DFT results

PET-OMAD-S (machine-learned potential) predicts that Cd$_\text{Ga}$ in LaPdGaAl (R3m) (1 out of 8) has an energy of substitution of 0.86 eV.
r2SCAN predicts that Bi substituting for Se (next to 3 Li, 2 Mn and 1 Sc) in Li2ScMnSe4 (P2/m) (1 in 16) (remark: doubtful: it includes the strain energy of another functional's geometry) has an energy of substitution of 2.26 eV.
PET-OMAD-S (machine-learned potential) predicts that Cd substituting for Ag in CaAgBi (Cmc21) (1 in 8) has an energy of substitution of 0.27 eV.
HSE06 predicts that Mn$_\text{Cu}$ (next to 10 Cu and 2 Ti) in TiCu$_{8}$ (I4/mmm) (1 out of 24) (remark: doubtful: it includes the strain energy of another functional's geometry) has an energy of substitution of -0.28 eV.
PBEsol predicts that Zn$_\text{In}$ (next to 3 As and 1 P) in In$_{4}$Ga$_{3}$P$_{3}$As$_{4}$ (Cm) (1 out of 12) has an energy of substitution of 0.24 eV.
r2SCAN gives As$_\text{Se}$ (site 2 of 2) in LaLuCu$_{2}$O$_{2}$Se$_{2}$ (P4mm) (1 out of 8) an energy of substitution of 1.21 eV.
MACE-MPA-0 (machine-learned potential) gives Pd$_\text{Ir}$ in L12 VIr$_{3}$ (1 out of 24) an energy of substitution of 0.53 eV.
PBEsol gives Bi$_\text{S}$ (next to 3 Cd and 1 Mg) in Mg$_{2}$Cd$_{3}$HgS$_{6}$ (Cm) (1 out of 18) an energy of substitution of 3.26 eV.
PBEsol gives Zn$_\text{Ti}$ in Ti$_{2}$Ag (I4/mmm) (1 out of 18) an energy of substitution of 0.09 eV.
PET-OMat-S (machine-learned potential) predicts that Pb$_\text{Ga}$ (next to 1 In, 2 S and 1 Se) in a sheet of In$_{3}$Ga$_{3}$SSe$_{5}$ (1 out of 9) has an energy of substitution of 1.09 eV.
r2SCAN+SOC predicts that Ga$_\text{In}$ in CsCl-type RhIn (1 out of 16) has an energy of substitution of -0.11 eV.
HSE06 predicts that Zn$_\text{In}$ (next to 4 As) in ordered InP$_{0.5}$As$_{0.5}$ (Pmn2$_{1}$) (1 out of 16) (remark: doubtful: it includes the strain energy of another functional's geometry) has an energy of substitution of 0.86 eV.
HSE06 gives Si substituting for Al (14-fold site) in ScTiNi4Al2 (P4/mmm) (1 in 8) an energy of substitution of -0.09 eV.
PET-OMat-S (machine-learned potential) gives a vanadium dopant on a titanium site in TiRh$_{4}$Zn$_{2}$Al (P4/mmm) (1 out of 4) an energy of substitution of 1.28 eV.
WC predicts that Cd$_\text{In}$ (site 1 of 2) in Mg$_{12}$AuIn$_{3}$ (P4/mmm) (1 out of 6) (remark: doubtful: it includes the strain energy of another functional's geometry) has an energy of substitution of 0.13 eV.
r2SCAN gives Pt$_\text{Cu}$ in Cu$_{2}$In$_{2}$Sb (C2/m) (1 out of 12) an energy of substitution of -1.16 eV.
r2SCAN gives Al$_\text{Si}$ (next to 4 Nb, 9 Si and 1 Ti) in TiNb$_{2}$Si$_{6}$ (C222) (1 out of 24) an energy of substitution of 0.26 eV.
PET-OMat-S (machine-learned potential) predicts that K substituting for La in La2Fe2Al2C (C2/m) (1 in 8) has an energy of substitution of 3.05 eV.
PBEsol predicts that Ga substituting for Sn (next to 5 S and 1 Te) in Sn4S6SeTe (Cm) (1 in 8) has an energy of substitution of 0.38 eV.
MACE-MPA-0 (machine-learned potential) predicts that Li substituting for Ag (site 6 of 6) in Ag2Cu (P3m1) (1 in 24) has an energy of substitution of -0.58 eV.
HSE06 gives I substituting for Se in Ag2CdSiS3Se (Cm) (1 in 4) (remark: doubtful: it includes the strain energy of another functional's geometry) an energy of substitution of 1.98 eV.
r2SCAN gives Sc substituting for Ti in TiAgZn6 (P4/mmm) (1 in 4) an energy of substitution of -0.38 eV.
PBEsol gives Au$_\text{Ge}$ (site 2 of 3) in CaGeO$_{3}$ wollastonite (P$\bar{1}$) (1 out of 6) (remark: doubtful: two programs disagree under PBEsol) an energy of substitution of 7.03 eV.
WC predicts that Be$_\text{B}$ in InAl$_{2}$BP$_{4}$ (Amm2) (1 out of 4) (remark: doubtful: it includes the strain energy of another functional's geometry) has an energy of substitution of -1.24 eV.
PET-MAD-S 1.6 (machine-learned potential) predicts that Cd$_\text{Ag}$ in SrLa$_{2}$Ag$_{2}$Al$_{7}$ (C2/m) (1 out of 6) has an energy of substitution of 0.30 eV.
r2SCAN gives Zn substituting for In in Zr5InPb3 (P63/mcm) (1 in 4) an energy of substitution of -0.24 eV.
PBEsol gives Zn$_\text{Fe}$ (site 1 of 4) in Fe$_{9}$CoPt$_{2}$ (P4/mmm) (1 out of 18) an energy of substitution of -0.22 eV.
PET-OMat-S (machine-learned potential) gives Ge substituting for Ga (6-fold site) in Y3Cu2Ga9 (C2/m) (1 in 18) an energy of substitution of 0.34 eV.
MACE-MPA-0 (machine-learned potential) predicts that Zr$_\text{Nb}$ in Ta$_{5}$Nb$_{2}$MoC$_{8}$ (C2/m) (1 out of 4) has an energy of substitution of -1.05 eV.
LDA predicts that W$_\text{Mo}$ in MoPt$_{2}$ (Cmcm) (1 out of 12) (remark: doubtful: it includes the strain energy of another functional's geometry) has an energy of substitution of 0.04 eV.
SevenNet-0 (machine-learned potential) predicts that Pb$_\text{Mo}$ (site 2 of 4) in TaMo$_{15}$ (Pm$\bar{3}$m) (1 out of 30) has an energy of substitution of 2.32 eV.
r2SCAN+D3(BJ)-ATM gives Ir$_\text{Zn}$ in stannite Cu$_{2}$ZnSiTe$_{4}$ (1 out of 4) (remark: doubtful) an energy of substitution of 2.14 eV.